- NaAuF2 [P63/mmc, no. 194]: r2SCAN (remark: doubtful: two programs disagree under PBEsol) reflectance R at λ = 589 nm 17.50 %, optical extinction coefficient at a wavelength of 589 nm 0.139